First-principles data

PBEsol run on LuSc₂InN₄ (P2/m) finished: mass density = 7.516 g/cm^3, average nearest-neighbor distance = 2.261 Å, lattice parameter a = 5.597 Å, unit-cell edge length b = 3.248 Å, lattice constant c = 5.633 Å, β (conventional cell) = 109.9 °
r2SCANh run on CaAgAsS₄ (I-4) finished: calculated Eg = 2.82 eV
vdW-DF-C09 run on zinc dibromide, two-dimensional crystal finished: mean 2D Young's modulus = 41.41 N/m
M06-SX run on MgHg₃S₄ (R3m), (0001) in-plane biaxial strain of +0.8% finished: calculated Eg = 1.08 eV
PBEsol+DMFT run on Pd3CoPtNi7 (Pmm2) finished: calculated Eg = 0.00 eV
PBEsol run on CZGSe (Ama2) finished: heat of formation = -0.34 eV atom⁻¹
r2SCAN+rVV10 run on VCo₃B₂ (P6/mmm) finished: volume = 9.3 Å³ per atom
vdW-DF-cx run on WIr₂Ga (P4/mmm) finished: mean density of states in a window of roughly ±0.2 eV centred on EF = 0.377 states/eV per atom, Fermi velocity averaged over the Fermi surface = 6.952 10⁵ m/s